- WIn2B2 (Imm2): DFT-PBE (remark: doubtful: it includes the strain energy of another functional's geometry) E_form 0.6 eV per atom
- ScCu2InO4 (No. 164): MACE-MPA-0 (machine-learned potential) E_form -1.9 eV per atom
- Sc2ZrAs2S2 (No. 47): SevenNet-l3i5 (machine-learned potential) compression modulus 88 GPa
- InAlPAs (No. 25): GW (G₀W₀@PBE) calculated electronic band gap 1.6 eV
- Sr2MnCoO6 (Fm-3m): optB88-vdW electronic DOS in a window of about ±0.2 eV centered on the Fermi energy 0.764 states/eV per atom, spin polarisation near the Fermi level -12.73 %, largest on-site spin moment 2.624 μB
- K2Fe2O3F2 (No. 12): PBE+U largest on-site spin moment 4.180 μB
- Ba2TaOsO6 (P4/mmm): DFT (LDA) (remark: doubtful) largest on-site spin moment 0.002 μB
- Ag2PdSn (No. 6), +1.6% uniaxial strain along [100]: DFT-PBEsol volume per atom 17 Å3/atom
- WReTe4 (Cm): PET-MAD-S 1.6 (machine-learned potential) (remark: doubtful: it includes the strain energy of another functional's geometry) E_form 0.0 eV per atom
- La3PbN (No. 221), at 1 GPa: PBE+D3 electronic DOS in a window of about ±0.2 eV centered on the Fermi energy 0.676 states/eV per atom
- MgPbZnS3 (Imm2), at 4 GPa: DFT-PBE volume per atom 20 Å3/atom
- Hf3TiCN3 (No. 99), +1% biaxial strain in the (110) plane: MS2 electronic DOS in a window of about ±0.2 eV centered on the Fermi energy 0.314 states/eV per atom
- Mg4H2O5 (No. 164), +1.5% uniaxial strain along [1-100], other dimensions held: PBE+D3(BJ) calculated electronic band gap 4.3 eV
- Ca3AsCl3 (Pm-3m): DFT-PBEsol frequency of the lowest Γ-point optical mode (negative values denote imaginary frequencies) 70.53 cm⁻¹, direction-averaged optical dielectric constant 4.710, long-wavelength index of refraction (isotropic average) 2.170, ne − no 0.000
- MnMoGa2 (P21/m): DFT-PBE volume per atom 15 Å3/atom
- In2AlN2Sb (No. 156): DFT-PBEsol (remark: doubtful) electronic DOS in a window of about ±0.2 eV centered on the Fermi energy 0.191 states/eV per atom
- VCoSi (No. 216): DFT-PBEsol elastic constant C44 118.2 GPa, VRH Poisson's ratio 0.273, speed of sound (longitudinal, polycrystalline) 7.776 km s⁻¹, polycrystalline transverse sound velocity 4.348 km s⁻¹, Debye temperature from elastic wave velocities 615.2 K
- Ag5SbS4 (Cmc21): DFT-PBEsol (remark: doubtful) mh* (harmonic average over directions) 1.653 m₀
- CaF2 (Pnma): PBE0@PBE calculated electronic band gap 10.8 eV [experimental value: CaF2 (Fm-3m): band gap = 11.6 eV]
- Co2HfGe2 (No. 57): DFT-PBE volume per atom 14 Å3/atom
- WS3 (No. 129): DFT-PBEsol compression modulus 36 GPa
- fluorite-type LuH2 (No. 225), -0.5% biaxial strain in the (111) plane: CHGNet 0.3.0 (machine-learned potential) elastic strain energy 0.184 meV atom⁻¹, mean in-plane stress σ∥ (positive = tensile) -0.549 GPa
- LuBiAl2O6 (P4/mmm), at 2.5 GPa: MACE-MPA-0 (machine-learned potential) volume per atom 10 Å3/atom
- tetragonal PbTiO3: rVV10 (remark: doubtful) c-axis length 4.455 Å [experimental value: a = 3.902, c = 4.147 Å (tetragonal)]